First-principles data

formula & symmetry & system & method & remark & static permittivity & measured \\
\hline
Ca3MoO6 & R3 & - & DFT (r2SCAN) & - & 17.0 & - \\
ordered Hg0.125Cd0.125Zn0.75Se & P-42m & - & DFT (PBEsol) & doubtful & 11.9 & - \\
tribarium tungstate (Ba3WO6) & C2/m & - & DFT (r2SCAN) & - & 28.4 & - \\
ordered Rb2S0.5Se0.5 & P4/mmm & under biaxial strain of +0.5% in the (001) plane & DFT (r2SCAN) & - & 5.9 & - \\
MgTlBiCl6 & P312 & under biaxial strain of -1.2% in the (11-20) plane & DFT (PBEsol) & - & 10.4 & - \\
ordered Ga0.25Al0.75Sb0.5As0.5 & Pmm2 & - & DFT (r2SCAN) & doubtful & 12.1 & - \\
Mg2ScNbO6 & C2/m & - & DFT (PBEsol) & - & 158.7 & - \\
KLi2SbS4 & I-42m & +1.5% shear deformation between [110] and [001] & DFT (PBEsol) & - & 8.0 & - \\
potassium niobium oxide (KNbO3) & Amm2 & +2.25% shear deformation between [001] and [100] & r²SCAN+D3(BJ)-ATM & - & 52.2 & unstrained KNbO3 (Amm2): static permittivity 700 (293 K, approximate value) \\
LiSnBr3 & P2_1/m & +2.25% shear deformation between [100] and [010] & DFT (r2SCAN) & - & 20.2 & - \\
AgPbSeI & R3m & - & DFT (PBEsol) & - & 37.3 & - \\
ordered Ga0.25Al0.75Sb0.25As0.75 & Pmm2 & - & DFT (r2SCAN) & doubtful & 11.5 & - \\
CsKAg2O4 & C2 & -2% biaxial strain in the (001) plane & r²SCAN+D3(BJ) & - & 6.6 & - \\
ordered Cs0.2Rb0.2Li0.6Br & Cm & - & DFT (PBEsol) & - & 8.5 & - \\
CdSnF6 & Fm-3m & constrained to the CaSnF6 lattice & DFT (PBEsol) & - & 5.3 & - \\
ordered Ga0.25Al0.75Sb0.75As0.25 & Pmm2 & - & r²SCAN+D4 & doubtful & 12.4 & - \\
lutetium(III) selenide (Lu2Se3) & P2_1/m & - & DFT (r2SCAN) & doubtful & 17.6 & - \\
Ag3AlGa2O6 & C2/m & uniaxially strained by +1% along [001] & DFT (PBEsol) & doubtful & 11.3 & - \\
HgGaAlS3Se & P1 & - & DFT (r2SCAN) & - & 11.0 & - \\
LaLuO3 & Pnma & +1% biaxial strain in the (001) plane & DFT (PBEsol) & - & 34.8 & unstrained LaLuO3 (perovskite, Pnma): static permittivity 22 (single crystal) \\
ordered ZnS0.8Te0.2 & I-4 & - & DFT (PBEsol) & - & 9.8 & - \\
Ba2Cd2O2SeTe & P3m1 & - & r²SCAN+D3(BJ) & - & 11.0 & - \\
MgPbTi2O6 & Pmm2 & - & DFT (PBEsol) & - & 23.4 & - \\
caesium hexafluorotitanate (Cs2TiF6) & P-3m1 & constrained to the Cs2HfF6 lattice & DFT (r2SCAN) & doubtful: two programs disagree under PBEsol & 8.7 & - \\